orthorhombic La<sub>2</sub>Ti<sub>2</sub>HfZrPt<sub>4</sub> in C222; HSEsol+SOC; volume per atom: 21.4 A^3/atom
N in P-1, -1.5% uniaxial strain along [010]; rev-vdW-DF2; volume per atom: 20.3 A^3/atom
orthorhombic RuRhNiIr in Cmm2; r²SCAN; density of states N(E) averaged over approximately E<sub>F</sub> ± 0.2 eV: 1.533 states/eV per atom; average Fermi velocity: 3.356 10⁵ m/s
hexagonal HgMoF<sub>6</sub> in P6<sub>3</sub>/mmc; rev-vdW-DF2; 50th-percentile optical transition energy: 0.939 eV; relative energy E<sub>rel</sub> (reference: R-3 structure): 1.12 meV atom⁻¹
orthorhombic CaHg<sub>3</sub>STe<sub>3</sub> in Amm2; r²SCAN; volumetric mass density: 6.226 g/cm³; mean NN distance: 2.772 angstrom; cell length a: 4.621 angstrom; cell parameter along the b axis: 9.288 angstrom; lattice parameter c: 13.13 angstrom; avg. NN distance at the Ca site (4 neighbors): 2.966 angstrom
tetragonal Nb<sub>4</sub>Sn<sub>3</sub> in I4/mmm; PET-OMat-S (machine-learned potential); elastic constant C<sub>44</sub>: 59.04 GPa; ν<sub>VRH</sub>: 0.296; isotropic aggregate V<sub>P</sub>: 4.989 km s⁻¹; transverse elastic wave velocity in the polycrystal: 2.687 km s⁻¹; elastic Debye temperature θ<sub>D</sub>: 329.5 K
monoclinic Cu<sub>2</sub>MgSnS<sub>3</sub>Se in Cc; r²SCAN; volumetric mass density: 4.554 g/cm³; mean NN distance: 2.336 angstrom; cell length a: 9.801 angstrom; cell parameter along the b axis: 8.425 angstrom; lattice parameter c: 7.873 angstrom; lattice angle β of the conventional cell: 92.67 degrees
hexagonal BiTeF in P6<sub>3</sub>mc; PET-MAD-S 1.6+D3(BJ) (machine-learned potential); volume per atom: 27.0 A^3/atom
tetragonal Zr<sub>3</sub>B<sub>2</sub> in P4/mbm; GGA-PBEsol; density of states N(E) averaged over approximately E<sub>F</sub> ± 0.2 eV: 0.981 states/eV per atom
ordered HfSe<sub>0.75</sub>Te<sub>1.25</sub>, 2D sheet; r²SCAN; ionization potential: 4.92 eV
tetragonal YScIn<sub>2</sub>N<sub>4</sub> in I-4m2; HSE; volumetric mass density: 6.817 g/cm³; mean NN distance: 2.272 angstrom; cell length a: 4.711 angstrom; lattice parameter c: 9.208 angstrom; avg. NN distance at the In site (2 neighbors): 2.308 angstrom
monoclinic Mg<sub>2</sub>Al in C2/c; PET-OMAD-S (machine-learned potential); enthalpy of formation: 0.04 eV/atom